Simulation summary

Within r2SCAN meta-GGA, BaCa2Zr2O7 in Imm2, no. 44 is found to have an average Ba Bader charge of 1.60 e, an average Ca Bader charge of 1.53 e, an average Zr Bader charge of 2.62 e and an average O Bader charge of -1.41 e.
LaCu3Si in I4mm was studied in r2SCAN meta-GGA, where its unscreened Drude ħω_p equals 4.55 eV, its unscreened plasma energy (minimum over polarisation directions) equals 4.39 eV, its energy of the lowest plasmon mode equals 13.51 eV, its localized surface plasmon resonance quality factor −ε_1/ε_2 at 633 nm equals 0.50, its solar absorptance at zero transmittance equals 40 % and its T_lum (film thickness 10 nm) equals 31 %.